Ag2Ba3Mg in P4/mmm, #123, Au substituting for Ag, substituted fraction x = 1/8 by DFT (PBEsol) → density of states within about 0.4 eV of the Fermi energy 0.873 states/eV per atom
Se8TaW3 in Pmm2, #25 by DFT-LDA → density of states within about 0.4 eV of the Fermi energy 0.290 states/eV per atom
Pd2ZnIn in P4/mmm, Si substituting for In, 1 in 8 by DFT (PBEsol) → density of states within about 0.4 eV of the Fermi energy 0.353 states/eV per atom
CaP2Ru2 in I4/mmm, #139 by SOGGA → density of states within about 0.4 eV of the Fermi energy 0.310 states/eV per atom
Ga6Ni4Y in P-6m2, #187, neutral Ga-site vacancy (12-fold site), 33-site supercell by r2SCAN+rVV10 → density of states within about 0.4 eV of the Fermi energy 0.413 states/eV per atom
IrLiO6Pb2 in R3, #146 by OFR2 → density of states within about 0.4 eV of the Fermi energy 0.375 states/eV per atom
Ca5Sb3 in P6_3/mcm, #193, Bi substituting for Sb, substituted fraction x = 1/12 by r2SCAN meta-GGA → density of states within about 0.4 eV of the Fermi energy 0.262 states/eV per atom
Hf4SSe4Te3 in P1, #1, Ta substituting for Hf (next to 2 Se and 4 Te), substituted fraction x = 1/8 by rVV10 (remark: doubtful: it relaxed to a cell whose proportions differ from the given one's by over 8%) → density of states within about 0.4 eV of the Fermi energy 0.297 states/eV per atom
LaRh4Si4Y in Cmmm, #65, Ga substituting for Si (site 1 of 2), substituted fraction x = 1/12 by DFT (PBEsol) → density of states within about 0.4 eV of the Fermi energy 0.471 states/eV per atom
CaZnIn5 in P4/mmm, Sn substituting for Zn, 1 in 4 by r2SCAN meta-GGA → density of states within about 0.4 eV of the Fermi energy 0.348 states/eV per atom
Al8CaSr3 in Cm, #8 by r2SCAN meta-GGA → density of states within about 0.4 eV of the Fermi energy 0.459 states/eV per atom
AlCaGa3 in I4mm, #107, neutral Ca-site vacancy, 25-site supercell by HSE06 hybrid DFT → density of states within about 0.4 eV of the Fermi energy 0.236 states/eV per atom
Zr4InC2Se in P-6m2, neutral In-on-Se antisite, 32-atom cell by r2SCAN meta-GGA → density of states within about 0.4 eV of the Fermi energy 0.278 states/eV per atom
CaNi3Sb2 in C2/m, #12 by DFT-LDA → density of states within about 0.4 eV of the Fermi energy 0.774 states/eV per atom
O12Sr3Ta4 in Im-3, #204, neutral O-site vacancy, 38-site supercell by HSE06 hybrid DFT → density of states within about 0.4 eV of the Fermi energy 0.168 states/eV per atom
Ti3Ir2Ge3 in P-62m by vdW-DF2 (remark: doubtful: the average over energy may be far from the value at the Fermi level itself, and can even change the other way) → density of states within about 0.4 eV of the Fermi energy 0.733 states/eV per atom
Cr3V in P4/mmm, #123, neutral Cr-on-vanadium antisite defect, 32-site supercell by r2SCAN meta-GGA → density of states within about 0.4 eV of the Fermi energy 0.564 states/eV per atom
Pd3Pt5Si2Ge6 in Pm by HSE06 hybrid DFT → density of states within about 0.4 eV of the Fermi energy 0.227 states/eV per atom
delta-tungsten mononitride, Ni substituting for W, substituted fraction x = 1/18 by rev-vdW-DF2 → density of states within about 0.4 eV of the Fermi energy 0.445 states/eV per atom
Au3CuSn3 in R-3, #148 by r2SCAN meta-GGA → density of states within about 0.4 eV of the Fermi energy 0.327 states/eV per atom
NiAs-type aluminum arsenide, Si substituting for Al, substituted fraction x = 1/18 by r2SCAN+SOC → density of states within about 0.4 eV of the Fermi energy 0.159 states/eV per atom
N5NbZr4 in R-3m, #166, neutral Nb-on-Zr antisite defect (site 1 of 2), 30-site supercell by HSE06 hybrid DFT → density of states within about 0.4 eV of the Fermi energy 0.247 states/eV per atom
AgIn2Ni3 in P-6m2, #187 by HISS → density of states within about 0.4 eV of the Fermi energy 0.388 states/eV per atom
orthorhombic triiron boride by DFT (PBEsol) → density of states within about 0.4 eV of the Fermi energy 1.018 states/eV per atom, spin polarisation near the Fermi level 7.23 %, maximum atom-resolved spin moment 2.075 μB